Computed values

Formula; Space group; Case; Theory; Remark; Distance from the Cd atom to its nearest neighbour, N (charge +3) [Å]; Displacement of the Cd atom from the lattice site (charge +3) [Å]; Distance from the Cd atom to its nearest neighbour, N (charge +2) [Å]; Displacement of the Cd atom from the lattice site (charge +2) [Å]; Distance from the Cd atom to its nearest neighbour, N (charge 0) [Å]; Displacement of the Cd atom from the lattice site (charge 0) [Å]
YAl3N4; Cm; Cd on Y's site, an ordered alloy; HSE06; this charge state isn't settled; 2.09; 0.42; 2.04; 0.61; 2.13; 0.17